Within HSE06 ΔSCF on r2SCAN geometries, V_La-Zr_La in hexagonal La2O3 (charge -2, atom: O with 3 La at 2.29 to 2.33 Å, 2.5 Å from the defect) (remark: such values missed their lab check) is found to have an O 1s binding energy shift with respect to the corresponding site in the pristine bulk of -0.64 eV and an O 1s XPS chemical shift vs. the mean of all oxygen sites in the defect-free crystal of -0.51 eV.
Within GGA-PBEsol, Ag segregated at the Σ7 (321)[-111] symmetric tilt grain boundary in fcc Rh (0.81 nm² per solute atom) (remark: only its sign in r2SCAN was checked against measurements) is found to have an effect of solute on work of separation, per solute atom, Rice-Wang (positive = cohesion-enhancing, negative = embrittling), ground-state solute site on either fracture surface of -1.43 eV.